NiPt$_{12}$Cu$_3$ (space group P4/mmm, No. 123) / DFT-r2SCAN / density: 18.7 g/cm³
BiSb3O9 (space group P21/m) / DFT-r2SCAN / energy above hull: 2 meV/atom / cohesive energy: 4.19 eV/atom / density: 7.22 g/cm³ / formation energy with spin-orbit coupling: -1.408 eV/atom
Re3N (space group P-6m2) / DFT-r2SCAN / mean Bader charge (Re): 0.44 e / mean Bader charge (N): -1.33 e
Bi$_3$ScS$_6$ (space group P2$_1$/m, No. 11) / r2SCAN+rVV10 / gap slope with pressure: -44.4 meV/GPa / computed gap slope with log volume: 2.02 eV / computed least direct gap slope with log volume: 0.76 eV / hydrostatic bulk modulus: 45.4 GPa
ScMgAg (space group Pnma) / DFT-r2SCAN / reflectance (450 nm): 49 % / reflectance (550 nm): 58 % / reflectance (633 nm): 67 % / reflectance (650 nm): 68 %
Ba$_3$Al$_{10}$GeO$_{20}$ (space group C2/m, No. 12) / DFT-r2SCAN / elastic constant (C44): 94.5 GPa / elastic constant (C55): 84.0 GPa / elastic constant (C66): 60.4 GPa / elastic constant (C15): 4.4 GPa / elastic constant (C25): 13.0 GPa / elastic constant (C35): -12.4 GPa
C$_{10}$H$_{16}$MoN$_6$ (space group P$\bar{1}$, No. 2) / DFT-r2SCAN / r2SCAN gap without the coupling: 1.53 eV
Sc$_4$CNS$_2$ (space group P$\bar{3}$m1, No. 164) / DFT-r2SCAN / electrons per atom (filled shells, Sc 3d): 1.6 / band centre from the Fermi level (filled shells, Sc 3d): -3.28 eV / electrons per atom (filled shells, C 2p): 3.5 / band centre from the Fermi level (filled shells, C 2p): -2.25 eV / electrons per atom (filled shells, N 2p): 4.3 / band centre from the Fermi level (filled shells, N 2p): -4.13 eV
Pd12AuIn3 (space group P4/mmm) / DFT-r2SCAN / volume: 15.8 Å³/atom
Ti$_3$Nb$_2$Co$_2$ (space group C2/m, No. 12) / DFT-r2SCAN / site moments (Co): 0.52 μB
Y$_3$Ni$_2$Al$_6$ (space group Im$\bar{3}$m, No. 229) / DFT-r2SCAN / energy of formation: -0.55 eV/atom
Cs$_3$IrF$_7$ (space group P4/mbm, No. 127) / DFT-HSE06 / computed least direct gap: 2.14 eV
Ni$_2$RuAl$_3$ (space group P4/mmm, No. 123) / DFT-r2SCAN / bulk modulus: 187 GPa
Sr$_2$In$_3$Ge$_2$ (space group C2/m, No. 12) / DFT-r2SCAN / bulk modulus: 42 GPa
LaAg$_6$Si$_2$ (space group P4/mmm, No. 123) / DFT-r2SCAN / energy of formation: -0.23 eV/atom
Pd2Pt3Cu3 (space group C2/m) / DFT-r2SCAN / mean Bader charge (Pd): -0.05 e / mean Bader charge (Pt): -0.31 e / mean Bader charge (Cu): 0.34 e
LaAgZnAl (space group F$\bar{4}$3m, No. 216) / DFT-r2SCAN / permittivity at 633 nm (ε1): -14 / permittivity at 633 nm (ε2): 21
Na$_2$TlSbSe$_4$ (space group I$\bar{4}$m2, No. 119) / r2SCAN+rVV10 / volume: 24.5 Å³/atom
Zr3BS2 (space group C2/m) / DFT-r2SCAN / mean Bader charge (Zr): 1.68 e / mean Bader charge (B): -2.15 e / mean Bader charge (S): -1.44 e
BaMgRhSi (space group P4/nmm, No. 129) / DFT-r2SCAN / quadrupole coupling size (Mg): 2.18 MHz / highest NQR line (Mg): 0.653 MHz / field gradient Vzz (Rh): 1.97 ×10²¹ V/m² / field gradient's asymmetry (Rh): 0.00 / field gradient Vzz (Si): -0.50 ×10²¹ V/m² / field gradient's asymmetry (Si): 0.00
Na$_2$NbS$_3$ (space group P$\bar{1}$, No. 2) / DFT-r2SCAN / energy of formation: -1.32 eV/atom
Na2AgMnCl5 (space group Cmc21) / DFT-HSE06 / computed least direct gap: 4.49 eV
Zr$_3$Ir$_2$PdZn$_3$ (space group P$\bar{6}$2m, No. 189) / DFT-r2SCAN / reflectance (450 nm): 53 % / reflectance (550 nm): 52 % / reflectance (633 nm): 48 % / reflectance (650 nm): 49 %
Ag$_2$MnAsSe$_4$ (space group I$\bar{4}$, No. 82) / r2SCAN+rVV10 / log moment slope with log volume: 0.44 / hydrostatic bulk modulus: 52.7 GPa